First-principles data

Cu2Cd3Sn3O8 (space group C2) was studied in r2SCAN, where its mean bond length between the Cu site and its 4 nearest neighbours equals 2.263 Å.
Within PBE, MgCuO2 (space group Cm) is found to have a mean bond length between the Cu site and its 4 nearest neighbours of 1.989 Å.
CuSn2GeO4 (space group Cm) was studied in rev-vdW-DF2, where its mean bond length between the Cu site and its 4 nearest neighbours equals 2.162 Å.
Within PBEsol, CuCd3Zn4O8 (space group Cm) is found to have a mean bond length between the Cu site and its 4 nearest neighbours of 1.981 Å.
Within PBEsol, CdCu4O5 (space group Cm) is found to have a mean bond length between the Cu site and its 4 nearest neighbours of 1.938 Å.
Within PBE, BaCu2As2 (space group C2/m) is found to have a mean bond length between the Cu site and its 4 nearest neighbours of 2.500 Å.
CsCuH4SO5 (space group Cm) was studied in PBE, where its mean bond length between the Cu site and its 4 nearest neighbours equals 2.141 Å.
Within PBEsol, CuIn5Te8 (space group C2) is found to have a mean bond length between the Cu site and its 4 nearest neighbours of 2.565 Å.
Within PBE, Cu2CdZnO4 (space group Cm) is found to have a mean bond length between the Cu site and its 4 nearest neighbours of 2.002 Å.
Cu3GeO4 (space group Cm) was studied in rVV10, where its mean bond length between the Cu site and its 4 nearest neighbours equals 2.057 Å.
Within rev-vdW-DF2, CuSnO2 (space group Pm) is found to have a mean bond length between the Cu site and its 4 nearest neighbours of 2.069 Å.
MgCdCu4O6 (space group Cm) was studied in PBE, where its mean bond length between the Cu site and its 4 nearest neighbours equals 1.972 Å.
Within PBEsol, CdCu3O4 (space group Cm) is found to have a mean bond length between the Cu site and its 4 nearest neighbours of 1.943 Å.
CuCdZn2O4 (space group Pm) was studied in PBEsol, where its mean bond length between the Cu site and its 4 nearest neighbours equals 1.973 Å.
Within PBEsol, MgCu2CoO4 (space group Pm) is found to have a mean bond length between the Cu site and its 4 nearest neighbours of 1.960 Å.
Within LDA, Mg3Cu5O8 (space group Pm) is found to have a mean bond length between the Cu site and its 4 nearest neighbours of 1.926 Å.